We ran r²SCAN on Ru$_{2}$MgCaGe$_{2}$ (P4mm) and found that its bare plasma frequency ω$_{pl}$ is 2.47 eV, its √⟨v_F²⟩ is 3.29 ×10⁵ m/s, its figure of merit ρ$_{0λ}$ is 29.8 ×10⁻¹⁶ Ω m², its plasma frequency along the direction where it is lowest is 1.00 eV, its maximum Drude plasma frequency is 2.94 eV and its electrical resistivity times electron mean free path (ρ·λ) for transport along the best axis is 21.5 ×10⁻¹⁶ Ω m².
When VTa$_{3}$O$_{8}$ (Cm) is calculated with r²SCAN+U, the bare plasma frequency ω$_{pl}$ is 1.95 eV, the √⟨v_F²⟩ is 5.14 ×10⁵ m/s, the figure of merit ρ$_{0λ}$ is 73.0 ×10⁻¹⁶ Ω m², the plasma frequency along the direction where it is lowest is 0.31 eV, the maximum Drude plasma frequency is 2.97 eV and the electrical resistivity times electron mean free path (ρ·λ) for transport along the best axis is 33.1 ×10⁻¹⁶ Ω m².
We ran r²SCAN on Zn$_{6}$AuCa$_{12}$ (Im-3) and found that its bare plasma frequency ω$_{pl}$ is 2.14 eV, its √⟨v_F²⟩ is 2.63 ×10⁵ m/s and its figure of merit ρ$_{0λ}$ is 31.9 ×10⁻¹⁶ Ω m².
When In$_{2}$NbTi$_{3}$ (Cmmm) is calculated with r²SCAN, the bare plasma frequency ω$_{pl}$ is 1.95 eV, the √⟨v_F²⟩ is 2.24 ×10⁵ m/s, the figure of merit ρ$_{0λ}$ is 30.5 ×10⁻¹⁶ Ω m², the plasma frequency along the direction where it is lowest is 1.73 eV, the maximum Drude plasma frequency is 2.20 eV and the electrical resistivity times electron mean free path (ρ·λ) for transport along the best axis is 25.9 ×10⁻¹⁶ Ω m².
When PdAu3 (Pmmn) is calculated with r²SCAN, the bare plasma frequency ω$_{pl}$ is 6.54 eV, the √⟨v_F²⟩ is 9.86 ×10⁵ m/s, the figure of merit ρ$_{0λ}$ is 11.6 ×10⁻¹⁶ Ω m², the plasma frequency along the direction where it is lowest is 6.32 eV, the maximum Drude plasma frequency is 6.81 eV and the electrical resistivity times electron mean free path (ρ·λ) for transport along the best axis is 11.0 ×10⁻¹⁶ Ω m².
When ZnRbCs$_{2}$F$_{6}$ (Fm-3m) is calculated with r²SCAN, the bare plasma frequency ω$_{pl}$ is 1.13 eV, the √⟨v_F²⟩ is 1.21 ×10⁵ m/s, the figure of merit ρ$_{0λ}$ is 48.1 ×10⁻¹⁶ Ω m² and the current spin polarisation P is -100 %.
We ran r²SCAN on Co$_{2}$HfSi$_{2}$ (I4/mmm) and found that its bare plasma frequency ω$_{pl}$ is 4.50 eV, its √⟨v_F²⟩ is 5.05 ×10⁵ m/s, its figure of merit ρ$_{0λ}$ is 12.8 ×10⁻¹⁶ Ω m², its plasma frequency along the direction where it is lowest is 3.78 eV, its maximum Drude plasma frequency is 5.68 eV and its electrical resistivity times electron mean free path (ρ·λ) for transport along the best axis is 8.50 ×10⁻¹⁶ Ω m².
We ran r²SCAN on Y2Co5Ga2 (R-3m) and found that its bare plasma frequency ω$_{pl}$ is 2.09 eV, its √⟨v_F²⟩ is 2.06 ×10⁵ m/s, its figure of merit ρ$_{0λ}$ is 26.2 ×10⁻¹⁶ Ω m², its plasma frequency along the direction where it is lowest is 1.85 eV, its maximum Drude plasma frequency is 2.50 eV and its electrical resistivity times electron mean free path (ρ·λ) for transport along the best axis is 19.7 ×10⁻¹⁶ Ω m².
When Ga$_{3}$Pt$_{2}$Sr$_{3}$ (Cmcm) is calculated with r²SCAN, the bare plasma frequency ω$_{pl}$ is 3.00 eV, the √⟨v_F²⟩ is 4.11 ×10⁵ m/s, the figure of merit ρ$_{0λ}$ is 24.2 ×10⁻¹⁶ Ω m², the plasma frequency along the direction where it is lowest is 1.73 eV, the maximum Drude plasma frequency is 4.41 eV and the electrical resistivity times electron mean free path (ρ·λ) for transport along the best axis is 11.3 ×10⁻¹⁶ Ω m².
When Ta$_{2}$LaO$_{6}$ (C2/m) is calculated with r²SCAN, the bare plasma frequency ω$_{pl}$ is 2.38 eV, the √⟨v_F²⟩ is 6.90 ×10⁵ m/s, the figure of merit ρ$_{0λ}$ is 60.2 ×10⁻¹⁶ Ω m², the plasma frequency along the direction where it is lowest is 0.05 eV, the maximum Drude plasma frequency is 4.06 eV and the electrical resistivity times electron mean free path (ρ·λ) for transport along the best axis is 20.7 ×10⁻¹⁶ Ω m².
When AuRhSb$_{4}$ (P2$_{1}$/c) is calculated with r²SCAN, the bare plasma frequency ω$_{pl}$ is 2.23 eV, the √⟨v_F²⟩ is 4.53 ×10⁵ m/s, the figure of merit ρ$_{0λ}$ is 49.1 ×10⁻¹⁶ Ω m², the plasma frequency along the direction where it is lowest is 2.03 eV, the maximum Drude plasma frequency is 2.32 eV and the electrical resistivity times electron mean free path (ρ·λ) for transport along the best axis is 45.2 ×10⁻¹⁶ Ω m².
We ran r²SCAN on LaCu4P3 (P4/nmm) and found that its bare plasma frequency ω$_{pl}$ is 2.89 eV, its √⟨v_F²⟩ is 5.68 ×10⁵ m/s, its figure of merit ρ$_{0λ}$ is 35.1 ×10⁻¹⁶ Ω m², its plasma frequency along the direction where it is lowest is 2.64 eV, its maximum Drude plasma frequency is 3.02 eV and its electrical resistivity times electron mean free path (ρ·λ) for transport along the best axis is 33.3 ×10⁻¹⁶ Ω m².
We ran r²SCAN+rVV10 on ZrSc$_{4}$Sb$_{5}$ (Immm) and found that its bare plasma frequency ω$_{pl}$ is 2.98 eV, its √⟨v_F²⟩ is 5.83 ×10⁵ m/s, its figure of merit ρ$_{0λ}$ is 33.3 ×10⁻¹⁶ Ω m², its plasma frequency along the direction where it is lowest is 2.36 eV, its maximum Drude plasma frequency is 3.36 eV and its electrical resistivity times electron mean free path (ρ·λ) for transport along the best axis is 26.9 ×10⁻¹⁶ Ω m².
When MnTl$_{2}$Sb$_{2}$S$_{6}$ (C2/m) is calculated with r²SCAN+rVV10, the bare plasma frequency ω$_{pl}$ is 1.82 eV, the √⟨v_F²⟩ is 2.75 ×10⁵ m/s, the figure of merit ρ$_{0λ}$ is 43.8 ×10⁻¹⁶ Ω m², the plasma frequency along the direction where it is lowest is 1.61 eV, the maximum Drude plasma frequency is 2.05 eV and the electrical resistivity times electron mean free path (ρ·λ) for transport along the best axis is 35.9 ×10⁻¹⁶ Ω m².
When Mn$_{3}$CP (Cmcm) is calculated with r²SCAN, the bare plasma frequency ω$_{pl}$ is 1.86 eV, the √⟨v_F²⟩ is 1.89 ×10⁵ m/s, the figure of merit ρ$_{0λ}$ is 30.2 ×10⁻¹⁶ Ω m², the plasma frequency along the direction where it is lowest is 1.67 eV, the maximum Drude plasma frequency is 1.99 eV and the electrical resistivity times electron mean free path (ρ·λ) for transport along the best axis is 26.4 ×10⁻¹⁶ Ω m².
We ran r²SCAN on AgPtMg (C2/m) and found that its bare plasma frequency ω$_{pl}$ is 6.68 eV, its √⟨v_F²⟩ is 9.92 ×10⁵ m/s, its figure of merit ρ$_{0λ}$ is 11.4 ×10⁻¹⁶ Ω m², its plasma frequency along the direction where it is lowest is 6.50 eV, its maximum Drude plasma frequency is 6.85 eV and its electrical resistivity times electron mean free path (ρ·λ) for transport along the best axis is 10.6 ×10⁻¹⁶ Ω m².